DFT results

1. Ti4TaMo (space group C2/m): r²SCAN (remark: the magnetic order is undecided) net moment 0.00 μB/atom
2. Ba4BiFeO8 (space group Cmmm): r²SCAN net moment 0.00 μB/atom